Crystal  Space group  Functional  Remark  Energy of formation [eV per atom]
Na2MgZrTe4  P2/m  PBEsol  -  -0.89
monoclinic KInSi2O6  C2/c  r2SCAN+D3(BJ)  doubtful: it includes the strain energy of another functional's geometry  -2.67
trigonal LiTlHfF6  P312  HSE06  -  -3.32
monoclinic Cs2KNa3H4F2  C2  r²SCAN  -  -1.12
triclinic InGa3Te4I4  P1  optPBE-vdW  -  -0.56
monoclinic TiMnAu4  C2/m  HSE06  -  -0.39
BeCd2S2Se  Imm2  PET-MAD-S 1.6 (machine-learned potential)  -  -0.84
trigonal Au2PdInSb  P3m1  rVV10  -  -0.12
cubic MgLaAuGa  F-43m  PBEsol  -  -0.60
monoclinic PtI2Br2  P2/m  optB88-vdW  -  -0.48
orthorhombic InGa4Sb5  Imm2  PBEsol  -  -0.11
tetragonal TiNiSi2  P4/nmm  HSE06  -  -0.60